Computed values

Calculations on a (0 1 0) slab of orthorhombic SnSi2Ge3 (Imm2) (H-capped slab of thickness 12.1 Å) with HSE06@PBE yield a calculated direct gap Eg,dir of 1.167 eV. With DFT (PBEsol), we obtain for tetragonal yttrium oxytelluride (I4/mmm) a static εr of 22.3. Calculations on the neutral titanium vacancy (site 1 of 2) in rhombohedral Sr5ZrTi4O15 (R-3m) (25-atom host supercell) with PBE+U yield a net μ_spin per cell of 4 μ_B and a maximum site-projected spin moment of 0.589 μ_B. Calculations on antimony incorporated on the selenium sublattice in monoclinic Te5Se (C2) (site fraction 1/6) with rev-vdW-DF2 (remark: doubtful: it includes the strain energy of another functional's geometry) yield a substitution energy of -0.05 eV. With DFT (PBEsol), we obtain for the (10-10) surface of Sc2GaN3 (P-3m1) (10.8 Å film) a mean distance to the closest neighbouring atom of 2.047 Å, a z_max − z_min of the slab's atomic positions of 9.715 Å and a shortest nearest-neighbor distance of 1.897 Å. With DFT (r2SCAN), we obtain for the neutral lithium vacancy (4-fold site) in monoclinic LiH2N (C2) (32-atom cell, μi = μi(pure element)) (remark: doubtful: it includes the strain energy of another functional's geometry) an E_form of 4.00 eV. With DFT (PBE), we obtain for the neutral gallium vacancy (site 2 of 3) in monoclinic GaAlN2 (Cm) (24-atom host supercell) a maximum site-projected spin moment of 0.265 μ_B. With PET-OMAD-S (machine-learned potential), we obtain for a (0 0 1) slab of cubic Li2Pt3B (P4332) (8.4 Å thin film) a surface energy γ of 1.66 J/m2.